Calculated properties

Task: estimate the DFT-r2SCAN result for the lead bromide PbBr4 (C2/m).
Answer: magnetic moment 0.0 Bohr magnetons per atom

Q: What does DFT-PBEsol give for the lithium calcium copper antimonide LiCa2CuSb4 (P-4m2)?
A: The magnetic moment is 0.0 Bohr magnetons per atom.

Task: estimate the DFT-r2SCAN result for Th2N2BrF (R3m).
Answer: magnetic moment 0.0 Bohr magnetons per atom

Task: estimate the DFT-HSE06 result for LiSiBO4 (I-4).
Answer: magnetic moment 0.0 Bohr magnetons per atom

Task: estimate the DFT-r2SCAN result for the sodium aluminum germanide Na2AlGe (P4/nmm).
Answer: magnetic moment 0.0 Bohr magnetons per atom

Task: estimate the r²SCAN+rVV10 result for kesterite-type SnZnCu2S4.
Answer: magnetic moment 0.0 Bohr magnetons per atom

Task: estimate the r²SCAN+rVV10 result for BiSbSe2S (R3m).
Answer: magnetic moment 0.0 Bohr magnetons per atom

Task: estimate the DFT-r2SCAN result for the magnesium aluminum boride Mg2AlB6 (P6/mmm).
Answer: magnetic moment 0.0 Bohr magnetons per atom

Task: estimate the DFT-r2SCAN result for the palladium beryllium silicide PdBeSi (F-43m).
Answer: magnetic moment 0.0 Bohr magnetons per atom

Q: What does DFT-r2SCAN give for the titanium molybdenum boride Ti3MoB2 (Amm2) (remark: the magnetic order is undecided)?
A: The magnetic moment is 0.1 Bohr magnetons per atom.

Task: estimate the DFT-r2SCAN result for CaZn(SeCN)4 (P-1).
Answer: magnetic moment 0.0 Bohr magnetons per atom

Task: estimate the r²SCAN+rVV10 result for BiOBrCl2 (C2/m).
Answer: magnetic moment 0.0 Bohr magnetons per atom